| Compound | Space group | Case | Functional | Remark | Result |
|---|---|---|---|---|---|
| Si | No. 227 | Nb substituting for Si at an undissociated 60° dislocation, Burgers vector 1/2⟨110⟩, line along ⟨110⟩, glide plane (111), core structure: glide set, with a 5/7 ring and its core atoms paired along the line, one defect per 15.4 Å of line | HSE06 on r2SCAN geometries | the same calculation in r2SCAN missed its lab check | dislocation binding energy with the Fermi level at the middle of the band gap, positive if attractive, defect charge 0 in the bulk and +1 at the dislocation core 1.79 eV; defect–dislocation interaction energy at defect charge q = +1, with attraction counted as positive 1.96 eV; defect–dislocation interaction energy at defect charge q = 0, with attraction counted as positive 1.77 eV |
| Si(OSiH3)2(OH)-CH3 + H2SO5 reaction in water (Si–C bond oxidation, low-k OSG cluster model) | - | 3 further explicit waters, etchant at 1 mol/L, its parts already together, multistep oxidation | ωB97M-V/SMD//B3LYP-D4 | this method missed its lab check; probably too high, as this functional overestimates saddles with a long O-O bond | electronic energy of the second transition state relative to the separated reactants (C-O forms, Si-C breaks, O-O breaks and 2 H transfers) 105.1 kJ/mol |
| CH3CH(CH2)CH3 adsorbates on η2-CuAl(001) with Al/Cu termination, b < c < a axis convention | - | 1.23 nm² cell | r2SCAN+rVV10//rev-vdW-DF2 | not checked against measurements; the surface itself rearranges; a forced packing, past saturation | E_f per adsorbate at 6.5 nm⁻² (average, referenced to CH4(g) and H2(g)) 3.28 eV |
| substitutional Ti on the Co sublattice at the Σ3 (112)[1-10] symmetric tilt boundary in fluorite CoSi2 | - | 0.96 solute atoms per nm² | DFT (r2SCAN) | - | minimum Ti-Si internuclear distance 2.42 Å; minimum Ti-Co internuclear distance 2.66 Å; Bader charge of the Ti solute 1.28 e; Δδn (normal expansion, relative to clean GB) 0.01 Å |
| amorphous indium gallium oxide with an atomic In:Ga ratio of 1:1 | - | O atom (neighbours Ga at 1.85 Å (which has 4 O), Ga at 1.88 Å (4 O), Ga at 1.95 Å (4 O)), defect-free, quenched sample 7, 1 eV broadening, energy scale calibrated to ZnO's measured peak | r2SCAN with a full core hole | such values missed their lab check; a learned potential made the glass | O K-edge XANES onset energy at σ = 0.25 Mb 533.07 eV; E_centroid (O K-edge XAS, 528–548 eV) 538.58 eV; 1st peak energy in O K-XANES (of 3 peaks) 534.7 eV; O K-edge absorption peak energy (2nd of 3 peaks) 538.5 eV; oxygen K-edge NEXAFS peak position (3rd peak out of 3) 545.3 eV |
| amorphous In-Ga-Zn-O (In:Ga:Zn = 2:1:3) | - | In atom (bonded to 5 O; to 6 O without the defect; 3.33 Å from the defect) at interstitial H (charge +1; as a hydroxyl; nearest metals In at 2.6 Å, Ga at 2.6 Å, In at 2.7 Å, In at 3.1 Å and In at 3.2 Å) | DFT (r2SCAN) | not checked against measurements; a learned potential made the glass; includes a lasting rearrangement of the glass; without the cell's charged background, about 0.2 eV higher per unit of positive charge; with the core hole its sign may differ | initial-state In 1s core-level shift (CLS) from the mean In binding energy in the defect-free film -0.01 eV; initial-state indium 1s core-electron binding energy minus that of the same atom without the defect -0.15 eV |
| HfO2(-111) (monoclinic, hydroxylated, 2.3 terminal OH nm⁻² + 2.3 bridging OH nm⁻²) | - | C atom (in C2CoNO3; bonded to O and Co; one of 2 alike) of the adsorbed product of the step Co(CO)3(NO) → Co(CO)2(NO)* + CO, coverage 0.76 per nm² | r2SCAN+rVV10 | the product may have lower forms | bond length d(C-O) 1.15 Å; bond length d(C-Co) 1.78 Å; height along the surface normal, measured from the adsorbate-free slab's topmost heavy atom 1.2 Å |
| lone Al adatom on 3% biaxially compressed Rh(111) | - | - | DFT-PBEsol | - | d(ad–Rh), shortest, most stable site 2.41 Å; had at the global-minimum site (zero at the clean surface's outermost atom) 1.89 Å; Bader charge at the lowest-energy site 1.22 e; magnitude of the Hirshfeld atomic spin population N↑ − N↓ of the adatom at the minimum-energy site 0.00 Bohr magnetons; hcp-hollow energy minus fcc-hollow energy -0.040 eV |
| bare rutile TiO2(110) | - | ordered monolayer of the sulfonic acid C10H5F17O3S (R-SO3H → RSO3* + H*, R = 1H,1H,2H,2H-perfluorodecyl, H* on a surface anion), 2.61 molecules per nm², 1 per cell | BEEF-vdW on rev-vdW-DF2 geometries | not checked against measurements; sensitive to the slab's thickness | monolayer formation energy per molecule from the uncoated substrate and the vapor (negative values favorable) -2.43 eV |
| Si(CH3)(OH)2-NHSiH3 + HF2⁻ + NH4⁺ reaction (aqueous, Si-N cleavage, SiCN cluster model) | - | 3 further explicit waters, etchant at 1 mol/L, its parts already together, associative path | r2SCAN-D4/SMD//B3LYP-D4 | this method missed its lab check; the change with temperature is unreliable; ωB97M-V's Si-N barriers are far below those from measured etch rates | base-10 logarithm of the per-bond Eyring rate in s⁻¹ at 80 °C and a pre-associated etchant concentration of 1 mol L⁻¹ 3.2 |
| CoH(PF3)4* dissociation to Co(PF3)4* and H* on the Co/Si-terminated CoSi(100) surface at a preadsorbed Cl coverage of 6.4 nm⁻² | - | 1.56 nm² cell | harmonic transition-state theory on RPBE//rev-vdW-DF2 | may be too fast, as any rise to the separated fragments isn't counted; the reactant is unbound in this method, so this means little | log10 of the forward rate constant in s⁻¹ at 200 °C -11.3; log10 of the forward rate constant in s⁻¹ at 300 °C -7.4; log10 of the forward rate constant in s⁻¹ at 400 °C -4.6 |
| periclase (MgO) | - | vacancy–titanium defect pair (V_{Mg}–Ti_{Mg}), charge +1, spin 1/2, about Cs symmetry, nucleus: O with 5 Mg at 2.01 to 2.05 Å, 3.05 Å from the atom with the most spin | hybrid DFT (HSE06) | HSE06, which gave the structure, may spread the hole too far | PAW-sphere p spin population of the atom 0.034 electrons |